Crystal, Symmetry, Case, Theory, Remark, Formation enthalpy [eV]
trigonal Zn3Cu2AuHf3, "P31m, #157", "neutral Zn vacancy (V_Zn), 27-atom supercell, elemental reference states", r2SCAN meta-GGA, -, 2.09
orthorhombic SrN6, "Fddd, #70", "neutral N vacancy (V_N) (2-fold site), 56-atom cell, N-rich growth conditions", vdW-DF-cx, doubtful: it includes the strain energy of another functional's geometry, 0.81
trigonal Sn2Al3CoSc3, "P31m, #157", "neutral C at an interstitial site (C_i), 27-atom supercell, elemental reference states", HSE06 hybrid DFT, doubtful: it includes the strain energy of another functional's geometry, 0.84
LaY2In6, P6/mmm, "neutral Y interstitial, 27-atom cell, from the pure elements", mBEEF, doubtful: it includes the strain energy of another functional's geometry, 2.65